At the PBEsol on HSE06 geometries level, a pair made of a La-on-Hf substitution and a Ta-on-Hf substitution in orthorhombic hafnium oxide in Pca2₁ (charge -1, spin 1/2, about C1 symmetry, nucleus: O with 2 Hf at 2.06 to 2.16 Å, 1 Ta at 2.17 Å and 1 La at 2.89 Å, 2.17 Å from the atom with the most spin) (remark: the electron may be partly the host's own) shows a ¹⁷O Fermi contact term of 2.23 MHz, an anisotropic part b of the ¹⁷O hyperfine interaction (A∥ = a_iso + 2b) of -3.62 MHz, a ¹⁷O quadrupolar coupling constant CQ of 1.23 MHz and a spin-up minus spin-down electron count in the atom's Voronoi cell of 0.048 electrons.
At the PBEsol on HSE06 geometries level, C on O's site next to Ca on Al's site in alpha-Al2O3 in R-3c (charge -1, spin 1, about C1 symmetry, nucleus: O with 4 Al at 1.85 to 1.97 Å, 2.66 Å from the atom with the most spin) shows a ¹⁷O Fermi contact term of -15.4 MHz, an anisotropic part b of the ¹⁷O hyperfine interaction (A∥ = a_iso + 2b) of -3.94 MHz, a ¹⁷O quadrupolar coupling constant CQ of 2.01 MHz and a spin-up minus spin-down electron count in the atom's Voronoi cell of 0.052 electrons.